| Compound | Space group | System | Method | Remark | Result |
|---|---|---|---|---|---|
| InP(110) surface without adsorbates | - | reaction Zn(CH3)2(g) → ZnCH3* + CH3* (dissociative adsorption; ZnCH3 goes to the P atom and CH3 to the In atom) at two bonded surface atoms (bare In and bare P), lateral cell area of 1.47 nm² | HSE06-D3(BJ)//r2SCAN+rVV10 | not checked against measurements | ΔE_ads before reaction (negative if bound) -1.05 eV; reaction energy from separated reactants to product -1.48 eV |
| bare Ir(111) | - | Zr atom (bonded to 4 Cl, and to 2 Ir of the surface) of intact adsorbed ZrCl4, coverage 0.98 per nm² | r2SCAN+rVV10 | - | minimum Zr–Cl bond length 2.35 Å; longest Zr–Cl bond 2.54 Å; shortest adsorbate–surface Zr–Ir distance 2.52 Å; distance from Zr to the farthest surface Ir atom bonded to it 3.06 Å; perpendicular height above the outermost heavy atom of the adsorbate-free substrate 2.4 Å |
| amorphous Al2O3 with 7.2×10¹⁴ OH/cm² | - | hexafluoroacetylacetone (enol) adsorbed, 10 Pa gas pressure, 1.11 nm² cell | transition-state theory on optB88-vdW//r2SCAN+rVV10 | not checked against measurements; one patch of a glass that a learned potential made; the slab has a lower form | common logarithm of the fraction of sites occupied by the intact molecule at equilibrium at 250 °C, disregarding reactions -1.8 |
| CaCoSi | P4/nmm, No. 129 | r2SCAN-optimized geometry | LAK + Boltzmann transport with a constant mean free path | the same calculation in r2SCAN missed its lab check; without dispersion, so weakly bound layers or chains may lie too far apart | Hall carrier concentration n_H at 295 K (from the magnitude of the mean R_H) 1.84 ×10²² cm⁻³; Hall mobility at 295 K divided by the mean free path in nm 2.03 cm²/(V s) |
| (0001) face of β-Si3N4, starting from 6.0 F nm⁻² and 6.0 NH nm⁻², following replacement of 2.0 N nm⁻² at a ratio of 3 F per N | - | A = 1.50 nm² per surface cell | RPBE//r2SCAN+rVV10 | a rebuilt layer, which a real surface needn't reach | change in vacuum level on surface modification, aligned to the potential in the slab interior 0.55 eV |
| β-ZrF4(100) | - | reaction Zr* + 4 F* + 4 CF3COOH(g) → Zr vacancy + Zr(CF3COO)4(g) + 4 HF(g) at a top Zr atom (originally bonded to 6 F), 1.54 nm² cell | r2SCAN+rVV10 | this method missed its lab check on which materials etch | energy change of the overall reaction per etched atom 4.20 eV |
| the gas-phase dissociative electron attachment e⁻ + V(OiPr)3 → V(OiPr)2 + OiPr⁻ | - | - | PBE0-D3(BJ)//ωB97X-D3(BJ) | not checked against measurements | E_th (thermochemical, 0 K) 1.75 eV |
| AlN | P63mc | cleavage through a sheet of P on N sites in the (10-10) plane, wurtzite structure, 1.62 P per nm² or 1 per 4 primitive cells of the plane, neutral cell, cut between atomic planes 1.79 Å apart, with Al and N outermost on both sides | r2SCAN meta-GGA | - | rigid-body separation energy E_sep at a crack opening of 0.25 Å 0.547 J m⁻²; rigid-body separation energy E_sep at a crack opening of 0.45 Å 1.347 J m⁻²; rigid-body separation energy E_sep at a crack opening of 0.65 Å 2.173 J m⁻²; rigid-body separation energy E_sep at a crack opening of 0.9 Å 3.082 J m⁻²; rigid-body separation energy E_sep at a crack opening of 1.4 Å 4.324 J m⁻²; rigid-body separation energy E_sep at a crack opening of 2.2 Å 5.158 J m⁻² |